First-principles data

Al6Re (No. 63), 0.2 at.% Re-rich
functional: r2SCAN + dilute-defect thermodynamics
remark: this method missed its lab check on diffusion in compounds; a lower path may exist; may depend on the cell's size
effective activation energy for divacancy-mediated diffusion along the c axis at 300 °C (formation + migration): 6.22 eV